- CMn2O6Pb in P1, no. 1: r²SCAN+rVV10 volumetric mass density 5.84 g/cm^3, energy relative to competing phases 42 meV atom⁻¹, cohesion energy 5.27 eV atom⁻¹
- NiPd2Si in Pnma, no. 62: r²SCAN ΔE_f -0.46 eV atom⁻¹
- ClFeO in Pmmn, no. 59: r²SCAN total magnetic moment per atom 0.00 μB per atom
- AuLaO in R-3m, no. 166: GGA-PBE volumetric mass density 8.97 g/cm^3, energy relative to competing phases 71 meV atom⁻¹, cohesion energy 5.62 eV atom⁻¹